Task: estimate the HSE06 result for F on N's site next to a vacancy of Ga in wurtzite GaN (P63mc) (charge 0, spin 1/2, about C1 symmetry, nucleus: Ga with 4 N at 1.92 to 1.96 Å, 1.92 Å from the atom with the most spin) (remark: the isotropic part lacks core polarization).
Answer: smallest-magnitude principal value of the ⁶⁹Ga hyperfine tensor -97.8 MHz, ⁶⁹Ga principal hyperfine coupling constant (second largest in magnitude) -100 MHz and gallium-69 hyperfine parameter along the principal axis of strongest coupling -101 MHz

Task: estimate the rev-vdW-DF2 result for SiH₃SiH(ads) → SiH₃(ads) + SiH(ads) on PtSi(011) with Si termination, axes b < a < c (remark: this method missed its lab check).
Answer: activation energy from the adsorbed reactant 0.46 eV

Q: What does ωB97M-V/SMD//B3LYP-D4 give for Si–O cleavage by HF at SiF₂-O in the SiF₂O(SiH₂O) ring (strained-SiO₂ cluster model, aqueous) (associative attack at 1 molar etchant, with 3 more water molecules included explicitly) (remark: this method missed its lab check; no saddle was found, so a constrained structure stands in for it)?
A: The Gibbs activation energy ΔG‡ of TS1 measured from the separate reactants (2 H transfers with formation of the Si-O bond, 25 °C) is 33.0 kJ mol⁻¹.

Q: What does transition-state theory on r2SCAN+rVV10 give for the reaction Si-O + H2O → Si-OH + H-O of one molecule with one Si-O bond in amorphous Y2Si2O7 (at one 1.66 Å bond picked as typical, with the attacked Si bonded to 4 O, and the leaving O to 1 Si and 2 Y at angles of 99° and 126° to the bond) (remark: not checked against measurements; a learned potential made the glass; other bonds change too; may be several orders of magnitude too high; the search is unsure in glasses with a metal; includes the molecule's move from another atom, where it may react more easily; rough, as the saddle's unstable mode wasn't resolved; a higher saddle may lie on the way; no tunnelling or back reaction)?
A: The log10 of the rate constant in s⁻¹ from the pre-reaction complex at 25 °C is 1.6.

Task: estimate the a mean-field microkinetic model on rev-vdW-DF2 (worse than guessing on published processes) result for thermal ALD of Ir on Ir(111) using sequential pulses of (MeCp)Ir(CHD), O₂ and NH₃ (doses: 10 Pa for 2 s then 100 Pa for 10 s then 100 Pa for 10 s, with 5 s purges, chd: 1,3-cyclohexadiene) (remark: this model missed its lab check; the model has no sink for the precursor's carbon, so any that stays limits growth; no growth of Ir, with solid C favoured; that may be false, as this functional puts deposition too far uphill).
Answer: net Ir gain per ALD cycle at a substrate temperature of 100 °C 0.00 atoms/nm²

Q: What does ωB97M-V//r2SCAN+rVV10 give for HCOOH on Cl-terminated Si₀.₅Ge₀.₅(100)-(2×1), with one Cl per dimer atom (adsorbed without dissociation, 0.82/nm²) (remark: not checked against measurements; one random arrangement of the alloy)?
A: The adsorption energy, negative when adsorption is favourable is -0.52 eV.

Task: estimate the r2SCAN+rVV10 result for the etch step (*Si)SiF3 + H2O(g) → *SiH + SiF3(OH)(g) (H2O breaking the last Si-Si back bond) on Si(111), with one H on each top Si atom (1.15 nm² cell).
Answer: bond distance of the new Si–H bond in the final state 1.50 angstrom

Task: estimate the HSE06 on r2SCAN+rVV10 geometries result for a freestanding (011)-oriented ZrO₂ thin film 8 cation layers thick, cut from the ferroelectric orthorhombic Pca2_1 phase (polar axis [001], 38 Å² surface cell with 1 × (N substituted for O on the P+ surface, H⁺ adsorbed on the P− surface)) (remark: this method missed its lab check; sensitive to the arrangement of H; the k-mesh can miss a band edge).
Answer: bulk-referenced ionization potential of the positively polarized surface 7.00 eV and ionisation energy from the bulk band edge (polarisation's negative face) 6.73 eV

Task: estimate the r²SCAN result for 4H-SiC:Ga (P63mc, [Ga] = 1.3×10²¹ cm⁻³, 2.78% of C sites) (charge-neutral periodic doping, hexagonal site bonded to 4 silicon atoms, cell fixed to the undoped r2SCAN lattice, dopant site symmetry 3m, no spin-orbit interaction) (remark: not checked against measurements; another form is close in energy, and other methods may prefer it; the valence band edge is ill-defined).
Answer: computed mean energy of the third-lowest majority-spin impurity band in the gap (above the valence band edge) 1.01 eV, computed bottom of the third-lowest majority-spin impurity band in the gap (above the valence band edge) 0.67 eV, computed top of the third-lowest majority-spin impurity band in the gap (above the valence band edge) 1.28 eV, filling of the third-lowest majority-spin impurity band in the gap 95 %, share on Ga of the third-lowest majority-spin impurity band in the gap 30 % and share on Ga's neighbors of the third-lowest majority-spin impurity band in the gap 24 %

Task: estimate the PBEsol result for wurtzite AlN with La on 33.3% of the cation sites ((0001) film at -1% biaxial strain, one quasi-random Al32La16N48 cell, single domain) (remark: the same calculation in r2SCAN+rVV10 missed its lab check).
Answer: out-of-plane d33,f of a substrate-clamped film 4.76 pm/V

Q: What does optB88-vdW//rev-vdW-DF2 give for the reaction Ni(Cp)* → Ni* + (Cp)* on Al/Ni-terminated NiAl(110) precovered with 12.8 Al per nm² (0.94 nm² surface supercell) (remark: the same calculation in rev-vdW-DF2 missed its lab check on clean surfaces' barriers; the barrier may be too high, as the path starts above the reactants' lowest state; the saddle is mainly another motion than the bond's breaking; it binds differently on the clean surface)?
A: The E_TS(covered) − E_TS(clean), both relative to the gas phase is -1.49 eV.

Q: What does HSE06 on r2SCAN+rVV10 geometries give for monoclinic (P21/c) Hf0.5Zr0.5O2 with Sc on 6.25% of the cation sites and compensating vacancies on 1.56% of the O sites (clamped to the polar phase's (001) plane at -2% biaxial strain, in its own lowest orientation, one quasi-random Hf15Zr15Sc2O63 cell) (remark: not checked against measurements)?
A: The total energy relative to the ferroelectric orthorhombic (Pca2_1) film is -50.0 meV per formula unit.

Task: estimate the a mean-field microkinetic model on RPBE//rev-vdW-DF2 (worse than guessing on published processes) result for three-step thermal ALD of Ru on the Ru(0001) surface with sequential RuO₄, NH₃ and H₂ exposures (doses: 10 Pa for 2 s then 100 Pa for 10 s then 100 Pa for 10 s, with 5 s purges) (remark: this model missed its lab check; self-limited growth).
Answer: net Ru gain per ALD cycle at a substrate temperature of 200 °C 0.81 atoms/nm² and net Ru gain per ALD cycle at a substrate temperature of 300 °C 1.8 atoms/nm²

Q: What does PBE0-D3(BJ) give for gaseous Hf(NMe2)(OiPr)3?
A: The electric dipole moment is 0.58 D, the highest occupied molecular orbital (HOMO) energy is -5.96 eV, the computed energy difference between the LUMO and the HOMO is 5.70 eV, the zero-point vibrational correction is 983.3 kJ mol⁻¹, the S⦵(298 K) is 712 J/(mol K) and the harmonic vibrational frequency of the most intense IR band is 1202 cm⁻¹.

Q: What does r2SCAN with half a core hole give for an O atom (neighbours Ga at 1.92 Å (which has 6 O), In at 2.10 Å (6 O), In at 2.12 Å (6 O)) in amorphous InGaZnO4 (defect-free, quenched sample 6, 1 eV broadening, energy scale calibrated to ZnO's measured peak) (remark: such values missed their lab check; a learned potential made the glass)?
A: The O K-edge XANES onset energy at σ = 0.25 Mb is 531.66 eV, the O K-edge absorption centroid position in the 528–548 eV window is 538.66 eV, the O K-edge XAS peak position (1st of 2 peaks) is 533.6 eV and the O K-edge XAS peak position (peak 2 of 2) is 538.3 eV.

Q: What does CCSD(T)//ωB97X-D3(BJ) give for dissociative electron attachment to gas-phase Pb(OH) giving OH⁻ and Pb (remark: not checked against measurements; an atom's spin-orbit lowering may be too small)?
A: The thermochemical threshold E_th(0 K) is 1.08 eV.